DFT results

Q: What does RPBE on r²SCAN geometries give for vacancy-mediated migration of Fe in hafnium carbide in Fm-3m, cubic (on C's site, paired with a vacancy of C)?
A: The magnetic moment of Fe (at the transition state) is 1.46 μB.

Task: estimate the PBEsol on r²SCAN geometries result for diffusion of interstitial Fe in molybdenum phosphide in P-6m2, hexagonal.
Answer: magnetic moment of Fe (at the transition state) 0.34 μB